HSE06 on r2SCAN geometries run on a-InGaO (In:Ga = 3:1), nearest metal to an H on metal at interstitial H (charge -1) (remark: such values missed their lab check, which had only other elements; a learned potential made the glass; some sites may ionize in a larger cell; some sites aren't minima in HSE06; some sites include a lasting rearrangement of the glass; most sites probably have a lower form) finished: absolute value of C_Q(¹¹⁵In), averaged over 26 In-occupied sites = 253 MHz, ¹¹⁵In C_Q magnitude (min. of 26 In sites) = 92 MHz, magnitude of the ¹¹⁵In NQCC C_Q, highest of 26 In-occupied sites = 560 MHz, variability (1 SD) in the magnitude of the ¹¹⁵In QCC (C_Q) across 26 In-occupied sites = 98 MHz, mean ¹¹⁵In abs(C_Q), 10 sites bonded to 4 O and 1 H = 314 MHz, mean ¹¹⁵In abs(C_Q), 14 sites bonded to 5 O and 1 H = 212 MHz
detailed balance with unit sticking on rev-vdW-DF2 run on Pt(111) with adsorbed CH3CHCH2 (remark: this method missed its lab check on binding energies) finished: log10(k_des/s⁻¹) at 200 °C = 2.4, log10(k_des/s⁻¹) at 300 °C = 5.1, log10(k_des/s⁻¹) at 400 °C = 6.9